First-principles data

crystal  symmetry  system  functional  remark  result
gaseous n-C3F7  -  name: heptafluoropropyl radical  binary-encounter-Bethe (BEB) theory on G0W0 levels//ωB97X-D3(BJ)  not checked against measurements  electron energy at the ionization cross section maximum 118 eV
Ni2Si  Pnma  Cr on Si's site, rich limits set by the pure elements or spontaneous vacancies, ignoring other compounds  RPBE on r2SCAN geometries  not checked against measurements  solution energy of Cr under Ni-rich conditions, relative to bulk Cr 0.42 eV; solution energy of Cr under Si-rich conditions, relative to bulk Cr 1.96 eV
4H-silicon carbide  P6₃mc  Mo interstitial (Moᵢ), 4H polytype, charge +1, spin 1/2, about C3v symmetry, nucleus: C with 4 Si at 1.83 to 2.06 Å and 1 Mo at 2.19 Å, 2.19 Å from the atom with the most spin, mean of 3 alike  HSE  -  ¹³C hyperfine A-tensor eigenvalue closest to zero -4.34 MHz; principal ¹³C hyperfine coupling constant of intermediate magnitude -5.87 MHz; largest-magnitude principal value of the ¹³C hyperfine tensor 11.1 MHz; core-polarization correction to the ¹³C Fermi-contact hyperfine coupling -6.01 MHz
hydroxylated (0001) surface of α-Al₂O₃ at a bridging OH coverage of 15.3 nm⁻²  -  band of the C-C stretch of CH3 bonded to C (one mode per cell) at the reacting site after the step O-SiMe3* + ZnEt2 → O-ZnEt* + SiMe3Et (earlier: SiMe3(NMe2) binds at O-H and loses NMe2 as HNMe2), A_cell = 1.4 nm²  rev-vdW-DF2  not checked against measurements; the product may have lower forms  infrared intensity I_⊥ (per cell, field perpendicular to the surface plane) 0.7 km/mol
reaction Ni(Me-amd)2* → Ni(CH3NC(CH3)NCH2)(Me-amd)* + H* on Al/Ni-terminated NiAl(110) precovered with 21.9 Ni per nm²  -  1.64 nm² cell, Me-amd: N,N'-dimethylacetamidinate  r2SCAN+rVV10//rev-vdW-DF2  the same calculation in rev-vdW-DF2 missed its lab check on clean surfaces' barriers; may include the slab's own magnetism; the program warned about an electronic state; the clean surface was searched harder than the layer; it binds differently on the clean surface  ΔE_TS relative to the clean surface (gas-phase reference for both) -1.15 eV
oxygen interstitial near the heterointerface of an amorphous HfO₂ film on amorphous In₃GaZn₂O₈  -  5.4 Å from interface 2 in a-In₃GaZn₂O₈, bonded to 2 O for q = +2 and to 2 In + 1 Zn for q = -2, E_F at the VBM of a-In₃GaZn₂O₈, relative to O₂ molecules  r²SCAN  one site in one model; not checked against measurements  E^f (q = 0) 1.00 eV
Ru(CO)₅(a) → Ru(CO)₄(a) + CO(a) on Al-terminated RuAl(100) with 5.0 adsorbed C₂H₅ per nm²  -  lateral cell area: 1.61 nm²  RPBE//rev-vdW-DF2  the reactant is unbound in this method, so this means little  activation energy (E_a) relative to the adsorbed reactant state 1.33 eV
In₂O₃ with an amorphous structure  -  O atom (bonded to 4 In at 2.07 to 2.41 Å), defect-free quenched configuration #7  LAK on r2SCAN geometries  such values missed their lab check; a learned potential made the glass  ¹⁷O NMR quadrupolar coupling parameter C_Q -2.81 MHz
reactant complex of the gas-phase protonolysis Co(acac)2 + CH₃CH(CH₃)OH → Co(CH₃CH(CH₃)O)(acac) + Hacac  -  quartet; Hacac: acetylacetone (enol), acac: acetylacetonate  ωB97X-D3(BJ)  -  entropy change from the isolated reactants at 298 K and 1 bar -168.6 J/(mol K); overall charge on the first reactant's atoms by Hirshfeld (stockholder) partitioning -0.15 e; net spin population on the first reactant fragment 2.96
aqueous-phase HO₂⁻ oxidation of the Si-H bond, with SiH(NH₂)₂-H as a cluster model of hydrogen-rich nitride or polysilazane  -  +3 explicit H₂O, c(etchant) = 1 mol/L, stepwise oxidation, alternative to the most favorable path found  DLPNO-CCSD(T)/CBS//B3LYP-D4 plus ωB97M-V/SMD solvation  this method missed its lab check  effective activation Gibbs energy at 25 °C (maximum rise above the lowest preceding minimum, reactants included) 50.6 kJ mol⁻¹
reactant complex of the gas-phase ligand exchange Ni(acac)2 + AlI3 → Ni(acac)I + Al(acac)I2  -  triplet; acac: acetylacetonate  ωB97M-V//ωB97X-D3(BJ)  not checked against measurements; a ground state's spin is unsure  enthalpy change from the free reactants at 298 K -135.0 kJ mol⁻¹
magnesium oxide (MgO)  Fm3̄m  vanadium atom occupying a Mg lattice site, net magnetization 2 μB (q = +1), 3 μB (q = 0)  HSE  -  ΔQ in the one-dimensional configuration coordinate diagram (+1/0) 1.08 amu^½ Å; largest atom displacement on changing charge state, +1/0 0.10 Å